We ran GGA-PBEsol on cubic TaNb2 [Fd-3m] (cell parameters taken from TaV2) and found that its mean distance to the nearest neighbour is 2.636 Å and its mean distance from the Nb site to its 6 nearest neighbours is 2.493 Å.

We ran r²SCAN on CsCl-type TiRu (at p = 3 GPa) and found that its resistivity at 300 K is 5.1 μΩ cm.

When cubic ZrV3 [Fm-3m] is calculated with GGA-PBEsol, the bulk modulus is 156 GPa.

We ran GGA-PBE on C [Fd-3m] (+2% biaxial strain in the (001) plane) and found that its hole mass (harmonic mean over directions) is 0.335 m_e, its energy relative to the unstrained cell is 15.71 meV/atom and its mean in-plane stress, positive in tension is 21.22 GPa. Measurements on unstrained C (diamond, Fd-3m) find a hole mass of 1.1 m_e (300 K).